DFT results

We ran optPBE-vdW on Zr<sub>3</sub>Hf<sub>2</sub>TiGe<sub>2</sub>P in No. 40 (remark: doubtful: it includes the strain energy of another functional's geometry) and found that its total energy minus that of the Amm2 configuration in which 67% of pairs are unlike is 3.793 meV/atom.
When MgCd2Y3Au2Ag in Amm2 (Amm2 order with 33% unlike pairs) is calculated with TM (remark: doubtful: it includes the strain energy of another functional's geometry), the total energy minus that of the Amm2 configuration in which 67% of pairs are unlike is 4.503 meV/atom.
When Ru<sub>2</sub>PdNi<sub>3</sub>GeSi<sub>2</sub> in No. 38 (ordered, space group Amm2, 33% unlike pairs) is calculated with SOGGA (remark: doubtful: it includes the strain energy of another functional's geometry), the total energy minus that of the Amm2 configuration in which 67% of pairs are unlike is -16.28 meV/atom.